Calculated properties

crystal	symmetry	method	result
LuCo5P3	Pnma	r²SCAN	P 3p-band center vs. E_F (occupied states) -5.47 eV
La₆Ge₂Sb₃Te	C2/m, No. 12	r²SCAN+rVV10	Ge 4p-band center vs. E_F (occupied states) -0.68 eV; Sb 5s orbital occupancy per atom 1.5; Sb 5s-band center vs. E_F (occupied states) -8.34 eV; Sb 5p orbital occupancy per atom 3.8; Sb 5p-band center vs. E_F (occupied states) -1.52 eV; Te 5s orbital occupancy per atom 1.6
AgInS2	P3m1	r²SCAN+rVV10	S 3p-band center vs. E_F (occupied states) -4.00 eV
Am4Se7S	P1	r²SCAN	S 3p-band center vs. E_F (occupied states) -2.75 eV
WTa₂SeS₅	Cm, No. 8	r²SCAN+rVV10	S 3p-band center vs. E_F (occupied states) -3.35 eV
Li3Pu3VS8	R-3m	r²SCAN	S 3p-band center vs. E_F (occupied states) -3.08 eV
BiLa₄Te₂S	P2/m, No. 10	r²SCAN+rVV10	Bi 6p-band center vs. E_F (occupied states) -2.40 eV; Te 5s orbital occupancy per atom 1.6; Te 5s-band center vs. E_F (occupied states) -12.00 eV; Te 5p orbital occupancy per atom 4.4; Te 5p-band center vs. E_F (occupied states) -3.75 eV; S 3p orbital occupancy per atom 4.5
InRb₂Sb₂	C2/m, No. 12	r²SCAN+rVV10	Sb 5s-band center vs. E_F (occupied states) -9.04 eV; Sb 5p orbital occupancy per atom 3.9; Sb 5p-band center vs. E_F (occupied states) -2.12 eV